Simulation summary

Calculations on Sc6O5N [C2/m, #12] with linear response in r2SCAN yield an electron-phonon mass enhancement parameter λ of 0.52.